Computed values

Rb₂LiRuBr₆ [C2/m, No. 12] by r2SCAN+rVV10 => valence-band separation E_v1 − E_v2 within the VBM spin channel 0.01 eV
Tl₃US₄ [Cmmm, No. 65] by r2SCAN+rVV10 => valence-band separation E_v1 − E_v2 within the VBM spin channel 0.21 eV
SrGdAgSe₂S [Cmcm, No. 63] by r2SCAN+rVV10 => valence-band separation E_v1 − E_v2 within the VBM spin channel 0.00 eV
CrF₃ [Pnma, No. 62] by r2SCAN+U => valence-band separation E_v1 − E_v2 within the VBM spin channel 0.00 eV
Ba3YMo2O9 [Cm] by r2SCAN+U => valence-band separation E_v1 − E_v2 within the VBM spin channel 0.09 eV
PdAuF₅ [P1̄, No. 2] by r²SCAN => valence-band separation E_v1 − E_v2 within the VBM spin channel 0.56 eV
K₄AgCl₆ [P4/mnc, No. 128] by r2SCAN+rVV10 => valence-band separation E_v1 − E_v2 within the VBM spin channel 0.17 eV
Li₂Mg₃NpS₆ [C2/m, No. 12] by r²SCAN => valence-band separation E_v1 − E_v2 within the VBM spin channel 0.00 eV
Cu₂Ti₃Sb(PO₄)₆ [R3, No. 146] by r2SCAN+U => valence-band separation E_v1 − E_v2 within the VBM spin channel 0.00 eV, energy spacing ΔE between the α- and β-spin valence-band tops 0.00 eV
Bi₂MnTe₄ [C2/m, No. 12] by r2SCAN+rVV10 => valence-band separation E_v1 − E_v2 within the VBM spin channel 0.00 eV
PrMnGeO₅ [P1̄, No. 2] by r2SCAN+U => valence-band separation E_v1 − E_v2 within the VBM spin channel 0.10 eV
CoTcCl₆ [C2/m, No. 12] by r2SCAN+U+rVV10 => valence-band separation E_v1 − E_v2 within the VBM spin channel 0.02 eV
Rb₂VSe₃ [C2/m, No. 12] by r2SCAN+rVV10 => valence-band separation E_v1 − E_v2 within the VBM spin channel 0.01 eV
double perovskite LiPr₂OsO₆ by r²SCAN => valence-band separation E_v1 − E_v2 within the VBM spin channel 0.09 eV
YWO₄ [C2, No. 5] by r2SCAN+U => valence-band separation E_v1 − E_v2 within the VBM spin channel 0.55 eV
Mn₃SnO₈ [R3̄m, No. 166] by r2SCAN+U => valence-band separation E_v1 − E_v2 within the VBM spin channel 0.07 eV